DFT results

Task: estimate the hybrid DFT (HSE06) result for As on Mg's site in MgZn3Se4 (P-43m) (an ordered alloy).
Answer: nearest-neighbor As-Zn distance (charge state -1) 2.47 Å and off-center displacement of As (charge state -1) 0.80 Å